Calculated properties

According to r2SCAN+rVV10, hexagonal HfBr₃ [P6₃/mcm] has a ΔHf of -1.48 eV atom⁻¹.

According to r2SCAN meta-GGA, cubic TiTa₃N₄ [Pm3̄m] (remark: metallic, and in good metals electrons carry most of the heat) has a bulk/shear modulus ratio of 2.36, a P-wave velocity VP of 6.42 km/s, a transverse acoustic velocity of 3.34 km/s, an average sound velocity of 3.74 km/s, a characteristic Debye temperature Θ of 510 K and a lower limit of lattice thermal conductivity of 1.5 W m⁻¹ K⁻¹.